Simulation summary

* Y$_{2}$MnPt$_{3}$Si$_{4}$ (yttrium manganese platinum silicide) in #115: r2SCAN N(E$_{F}$) including spin-orbit coupling 0.27 per eV per atom, cohesive energy per atom with spin-orbit coupling (SOC) 5.61 eV atom⁻¹